Calculated properties

adsorbed layer of iodine atoms on ScSi(010) (Sc/Si-terminated, unit cell with c < a < b), simulation cell of 1.16 nm² in the surface plane; rev-vdW-DF2 (remark: at best metastable in rev-vdW-DF2; a forced packing, past saturation; the program warned about an electronic state); eΦ at an adsorbate coverage of 7.7 per nm² 5.51 eV; mean Bader charge per adsorbate at 7.7 per nm² -0.49 e
interstitial H in amorphous In-Ga-Zn-O with an In:Ga:Zn atomic ratio of 1:2:1, sample average, EF set to the CBM, μ = ½E(H₂); DFT-r2SCAN (remark: a learned potential made the glass; the activation energy is too high, to judge by measurements); E_f + Em (lowest formation energy, long-range migration barrier), q = +1 0.32 eV
gas-phase dissociative ionization e⁻ + SnH2Ph → SnHPh⁺ + H + 2 e⁻; PBE0-D3(BJ)//ωB97X-D3(BJ) (remark: not checked against measurements); 0 K thermochemical limit for the reaction 9.64 eV
α-quartz SiO2 (P3221), interstitial N, charge 0, spin 1/2, about C1 symmetry; PBEsol on HSE06 geometries; net spin magnetization summed over all N sites 0.37 electrons; net spin magnetization summed over all O sites 0.60 electrons; net spin magnetization summed over all Si sites 0.03 electrons
the gas-phase ion-pair formation e⁻ + AlFI → AlF⁺ + I⁻ + e⁻; r²SCAN-D4//ωB97X-D3(BJ) (remark: not checked against measurements); 0 K thermochemical limit for the reaction 8.21 eV
zircon (ZrSiO₄), pair made of a H interstitial and a H interstitial, charge state 0; DFT-r2SCAN; mean Bader charge on 2 O atoms at 2.1 Å from the defect centre -1.49 e; mean Bader charge on 2 O atoms at 2.2 Å from the defect centre -1.48 e; Bader charge of one Zr atom 2.2 Å from the defect center 2.74 e; mean Bader charge on 2 O atoms at 2.5 Å from the defect centre -1.48 e; Bader charge of one Si atom 2.5 Å from the defect center 3.18 e; mean Bader charge on 2 Zr atoms at 2.8 Å from the defect centre 2.74 e
the aqueous equilibrium [Pd(OH)3(H2O)]⁻ ⇌ [Pd(OH)4]²⁻ + H⁺; LC-ωPBE-D3(BJ)/SMD//B3LYP-D4 with no outer waters and a literature proton hydration energy (remark: the same calculation in ωB97M-V/SMD missed its lab check; the method's mean absolute error on like measurements is 4.1 log units); acid ionization constant (pK_a) at 25 °C 15.3
4H-SiC, Co interstitial, 4H polytype, charge +1, spin 1, about C3v symmetry, nucleus: Co with 6 C at 2.12 to 2.29 Å and 6 Si at 2.12 to 2.53 Å, part of the defect and with the most spin; DFT-HSE06 (remark: not checked against measurements); e²Qq/h (⁵⁹Co) -7.73 MHz; EFG asymmetry parameter η 0.00
bare anatase TiO2(101), ordered monolayer of the carboxylic acid C11H5F17O2 (R-COOH → RCOO* + H*, R = 1H,1H,2H,2H-perfluorodecyl, H* on a surface anion), 2.07 molecules per nm², 2 per cell; BEEF-vdW on rev-vdW-DF2 geometries (remark: not checked against measurements); ΔE_rxn per molecule (vs uncoated surface + gas, negative if favourable) -1.71 eV
a-InGaZnO (In:Ga:Zn = 5:1:6), In atom (bonded to 5 O; to 6 O without the defect; 2.66 Å from the defect) at an O vacancy (charge 0; the missing O was bonded to 2 In, 1 Ga and 1 Zn; nearest metals Ga at 1.6 Å, In at 1.8 Å, Zn at 2.3 Å, In at 2.7 Å and In at 3.5 Å); DFT-r2SCAN (remark: such values missed their lab check, which had only other elements; a learned potential made the glass); ¹¹⁵In C_Q -285 MHz; EFG asymmetry parameter η 0.29
ferroelectric orthorhombic (Pca2_1) ZrO₂(111) sandwiched between short-circuited Al(111) electrodes, 6 cation planes thick, fcc Al strained to fit the film, abrupt single-domain model, polarization counted from cubic fluorite, at the interface that the polarization points away from; r²SCAN+rVV10 (remark: not checked against measurements); surface density of contacts between the film's O and the electrode's Al 6.6 per nm²; d_min(O_film–Al_electrode) 1.80 Å; average O(film)–Al(electrode) contact distance 1.85 Å; surface density of contacts between the film's Zr and the electrode's Al 19.7 per nm²; d_min(Zr_film–Al_electrode) 3.33 Å; average Zr(film)–Al(electrode) contact distance 3.41 Å
reaction Al(CH3)(Cp)* → Al(CH3)* + (Cp)* on Al/Ir-terminated IrAl(110); r²SCAN+rVV10//rev-vdW-DF2 (remark: the same calculation in rev-vdW-DF2 missed its lab check); forward activation barrier from the adsorbed reactant 0.53 eV
amorphous SiOₓ with x = 1.75 (modelled as Si40O70), reaction Si-O + HF → Si-F + H-O of one molecule with one Si-O bond, at one 1.62 Å bond picked as typical, with the attacked Si bonded to 4 O, and the leaving O to 2 Si at an angle of 125° to the bond; PBE0-D3(BJ) on r²SCAN+rVV10 geometries (remark: the same calculation in r2SCAN+rVV10 missed its lab check on reaction energies; the glass is a bond-switching model; the attacked bond doesn't fully break); energy of the product minus that of the free molecule plus the empty glass 0.38 eV
untwisted (0°) bilayer of SnS₂ atop HfS₂ with the bottom-to-top stacking sequence AbC BcA, registry given bottom first, anions in caps, strained to a shared lattice constant a; rev-vdW-DF2 (remark: not checked against measurements; sensitive to the choice of valence shells); relative stacking energy (AbC AbC taken as zero) 16.15 meV per unit cell; perpendicular distance between facing atomic planes of neighbouring layers 3.053 Å
formation of cyclo[C(C)CCHCHCH]* and H* from cyclo[C(C)CHCHCHCH]* on the Ir(111) facet; harmonic transition-state theory on RPBE//rev-vdW-DF2; log10 of the forward rate constant in s⁻¹ at 200 °C 6.1; log10 of the forward rate constant in s⁻¹ at 300 °C 7.5; log10 of the forward rate constant in s⁻¹ at 400 °C 8.5; log10 of the backward rate constant in site⁻¹ s⁻¹ at 300 °C and unit coverages 7.2
atomic H adsorbed on bare cubic TaN(100), distorted, coverage 0.65 per nm²; rev-vdW-DF2 (remark: the same calculation in r2SCAN+rVV10 missed its lab check; distant slab atoms move, so it may depend on the cell's size; the thin slab distorts; the surface is metastable, as it has a lower form); Ead (negative values indicate attraction to the surface) -2.89 eV; binding energy relative to ½ H₂ (negative = more stable than ½ H₂) -0.45 eV